First-principles data

Within HSE06, Ga on Si's site near the interface of SiO2 on the polar faces of GaN (5.9 Å into the amorphous SiO2 from interface 1, the Ga face, (0001), of GaN against SiO2, at a site bonded to 4 O) (remark: one site in one model) is found to have a net spin moment (charge state -1) of 0.00 μB, a length of the Ga atom's shortest bond, to O (charge state -1) of 1.795 Å and an intrinsic atomic orbital (IAO) charge of the Ga atom (charge state -1) of 1.24 e.

Within HSE06, O interstitial close to the Si(001)/SiO₂ interface (0.1 Å into the amorphous SiO2 from interface 1, bonded to 2 Si at charge 0) (remark: one site in one model) is found to have a net spin moment (charge state 0) of 0.00 μB, a length of the O atom's shortest bond, to Si (charge state 0) of 1.594 Å and an intrinsic atomic orbital (IAO) charge of the O atom (charge state 0) of -0.91 e.

Within HSE06, a vacant O site near the interface of SiO₂ on both polar faces of Al₀.₂₅Ga₀.₇₅N (d = 4.4 Å into a-SiO₂ from the metal-polar (0001) Al₀.₂₅Ga₀.₇₅N interface (#1), 2 Si nearest neighbours) (remark: one site in one model) is found to have a net spin moment (charge state +2) of 0.00 μB and a shortest distance across the vacancy, Si-Si (charge state +2) of 5.26 Å.

Within HSE06, B on Si's site with added H near the interface of pseudomorphic Si0.75Ge0.25 on Si(001) (0.7 Å into the Si from interface 1) (remark: one site in one model; the passivant doesn't stay bonded at the defect) is found to have a net spin moment (charge state -2) of 0.00 μB.